First-principles data

* amorphous Al0.7Ti0.3O1.65 on GaN: r2SCAN with hybrid band edges (remark: a learned potential made the glass) valence band discontinuity (barrier for holes) 1.265 eV